Calculations on neutral interstitial H (H_i) in trigonal BaIrO6Sb (P312) (27 atoms per supercell, pure elements as reference) with LDA (remark: doubtful: it includes the strain energy of another functional's geometry) yield an E_form of -0.9 eV.

Calculations on a neutral Mo antisite on the Ti site (Mo_Ti) in cubic Mo2NbTi (Fm-3m) (32 atoms per supercell, pure elements as reference) with PET-OMAD-S (machine-learned potential) yield an E_form of -0.2 eV.

Calculations on a neutral H-site vacancy (V_H) in trigonal Ba2H2Se (P-3m1) (30 atoms per supercell, pure elements as reference) with PET-OMat-S (machine-learned potential) yield an E_form of 0.8 eV.

With HSE06, we obtain for neutral interstitial H (H_i) in hexagonal MnPPd (P-62m) (27 atoms per supercell, pure elements as reference) (remark: doubtful: it includes the strain energy of another functional's geometry) an E_form of 1.4 eV.

With LDA, we obtain for neutral interstitial O (O_i) in tetragonal In2ZnZr3 (P4/mmm) (24 atoms per supercell, pure elements as reference) (remark: doubtful: it includes the strain energy of another functional's geometry) an E_form of -4.5 eV.

Calculations on a neutral Mn vacancy in Mn2ZnC (P63/mmc) (32-atom cell, from the pure elements) with r2SCAN yield an E_form of 2.5 eV.

With r2SCAN, we obtain for a neutral Al antisite on the Zn site (Al_Zn) (site 1 of 3) in tetragonal Al3InSr2Zn4 (P-4m2) (30 atoms per supercell, pure elements as reference) an E_form of -0.1 eV.

With r2SCAN, we obtain for a neutral Hf-on-Rh antisite in MgHfRh4Zn2 (P4/mmm) (32-atom cell, from the pure elements) (remark: doubtful: it includes the strain energy of another functional's geometry) an E_form of 1.8 eV.

Calculations on a neutral P antisite on the Al site (P_Al) (site 1 of 4) in rhombohedral Al4CdP4Se (R3m) (40 atoms per supercell, pure elements as reference) with r2SCAN+D3(BJ)-ATM yield an E_form of 3.3 eV.

With r2SCAN, we obtain for neutral interstitial H (H_i) in tetragonal Si13Sn (I-4m2) (supercell of 28 atoms, under tin-rich conditions) an E_form of 1.5 eV.

Calculations on a neutral Y-site vacancy (V_Y) (next to 1 As, 2 P and 3 Se) in monoclinic AsPSe2Y4 (P2/m) (32 atoms per supercell, pure elements as reference) with r2SCAN yield an E_form of 2.8 eV.

Calculations on a neutral Ag-site vacancy (V_Ag) (site 1 of 4) in tetragonal Ag9AlZn2 (P4/mmm) (24 atoms per supercell, pure elements as reference) with vdW-DF3-opt2 (remark: doubtful: it includes the strain energy of another functional's geometry) yield an E_form of 0.7 eV.

With r2SCAN, we obtain for a neutral Hf-on-Sn antisite in Hf5AgSn3 (P63/mcm) (36-atom cell, from the pure elements) an E_form of 1.7 eV.

With vdW-DF3-opt2, we obtain for a neutral In-site vacancy (V_In) (site 2 of 4) in triclinic AlAs2In2Sb (P1) (24 atoms per supercell, pure elements as reference) (remark: doubtful: it includes the strain energy of another functional's geometry) an E_form of 2.0 eV.

With mBEEF, we obtain for a neutral Hf-site vacancy (V_Hf) in cubic CoHfNi4 (F-43m) (24 atoms per supercell, pure elements as reference) (remark: doubtful: it includes the strain energy of another functional's geometry) an E_form of 5.9 eV.

With MACE-MPA-0 (machine-learned potential), we obtain for a neutral Y-on-La antisite in La2Y2O (P4/mmm) (30-atom cell, from the pure elements) an E_form of 0.2 eV.

With MACE-MPA-0 (machine-learned potential), we obtain for a neutral Ge-on-P antisite in a sheet of GeP (48-atom cell, P-rich) an E_form of 0.6 eV.

With LDA, we obtain for a neutral Te vacancy (5-fold site) in BaCaZnTe3 (Cmcm) (36-atom cell, from the pure elements) (remark: doubtful: it includes the strain energy of another functional's geometry) an E_form of 3.1 eV.

With r2SCAN+SOC, we obtain for a neutral Ti-site vacancy (V_Ti) (site 2 of 3) in orthorhombic NbSi6Ti5 (Immm) (24 atoms per supercell, pure elements as reference) (remark: doubtful: it includes the strain energy of another functional's geometry) an E_form of 1.9 eV.

With r2SCAN+rVV10, we obtain for a neutral Ni vacancy in Pt2NiCu5 (Pbam) (32-atom cell, from the pure elements) an E_form of 1.1 eV.

With r2SCAN, we obtain for a neutral N-site vacancy (V_N) (site 1 of 3) in monoclinic N5Ti6 (C2/m) (supercell of 33 atoms, under nitrogen-rich conditions) an E_form of 3.7 eV.

Calculations on a neutral Mg-site vacancy (V_Mg) in rhombohedral AlAu4Mg2Sr (R-3m) (32 atoms per supercell, pure elements as reference) with PBEsol yield an E_form of 1.4 eV.

Calculations on a neutral Sr-site vacancy (V_Sr) in tetragonal CoRhSi2Sr2 (P-4m2) (24 atoms per supercell, pure elements as reference) with HSE06 (remark: doubtful: it includes the strain energy of another functional's geometry) yield an E_form of 2.5 eV.

Calculations on a neutral Ga vacancy (8-fold site) in Ru3PtGa4 (R-3m) (32-atom cell, from the pure elements) with PET-MAD-S 1.6 (machine-learned potential) yield an E_form of 2.7 eV.

With r2SCAN, we obtain for a neutral Ge-site vacancy (V_Ge) (4-fold site) in tetragonal Ge2NbNi (P4/nmm) (32 atoms per supercell, pure elements as reference) (remark: doubtful) an E_form of 2.9 eV.

Calculations on a neutral Sc-site vacancy (V_Sc) (next to 1 In, 7 Pd and 6 Sc) in monoclinic InPd5Sc6 (C2/m) (24 atoms per supercell, pure elements as reference) with PBEsol yield an E_form of 1.7 eV.

With LDA, we obtain for neutral interstitial F (F_i) in orthorhombic CaGa4O8Sr (Imm2) (28 atoms per supercell, pure elements as reference) (remark: doubtful: it includes the strain energy of another functional's geometry) an E_form of -1.7 eV.

Calculations on a neutral Mg antisite on the Ti site (Mg_Ti) in tetragonal MgPt2Ti2 (P4/mbm) (30 atoms per supercell, pure elements as reference) with r2SCAN yield an E_form of 0.6 eV.

With HSE06, we obtain for a neutral La vacancy in antiperovskite La3InO (Pm-3m) (40-atom cell, from the pure elements) (remark: doubtful: it includes the strain energy of another functional's geometry) an E_form of 1.5 eV.

Calculations on a neutral Au-site vacancy (V_Au) (4-fold site) in tetragonal Al4Au3SbSr2 (P-4m2) (30 atoms per supercell, pure elements as reference) with PET-OMAD-S (machine-learned potential) yield an E_form of 1.0 eV.

Calculations on a neutral F-site vacancy (v_F) (site 3 of 6) in triclinic F12NiV2 (P-1) (45 atoms per supercell, pure elements as reference) with HSE06 (remark: doubtful: it includes the strain energy of another functional's geometry) yield an E_form of 2.1 eV.

With BLYP, we obtain for a neutral Al-site vacancy (V_Al) (site 5 of 7) in triclinic Al3Co (P-1) (supercell of 32 atoms, under cobalt-rich conditions) (remark: doubtful: it includes the strain energy of another functional's geometry) an E_form of 0.2 eV.